Calculations on FePt [Pmma, no. 51] with r2SCAN meta-GGA yield a volume-specific absorption cross-section σ<sub>abs</sub>/V of a small sphere in H₂O (400–700 nm) of 12 μm²/μm³ and a volume-specific absorption cross-section σ<sub>abs</sub>/V of a small sphere in H₂O (700–1350 nm) of 5.4 μm²/μm³. Calculations on Pu<sub>2</sub>Hf<sub>2</sub>O<sub>5</sub>S<sub>2</sub> [I4/mmm, no. 139] with r2SCAN meta-GGA yield a formation enthalpy of -3.27 eV per atom.